Computed values

[optB88-vdW//rev-vdW-DF2] reaction Ir(cod)(Cp)* → Ir(cyclo[CCH2CH2CHCHCH2CH2CH])(Cp)* + H* on Ir(211) precovered with 7.7 O per nm², 1.82 nm² cell, cod: 1,5-cyclooctadiene (remark: the same calculation in rev-vdW-DF2 missed its lab check on clean surfaces' barriers; the barrier may be too high, as the path starts above the reactants' lowest state; the barrier may be too low, as DFT didn't follow the whole path; any barrier to entering the layer is left out; DFT didn't follow the whole path): transition-state energy relative to the gas-phase reactant = -0.70 eV